{"compound": "Nb₃WIr₄", "space_group": "Pmmm", "method": "r²SCAN", "formation energy [eV/atom]": -0.52}
{"compound": "Ba2PdPt4As3", "space_group": "P-4m2", "method": "r²SCAN", "formation energy [eV/atom]": -0.74}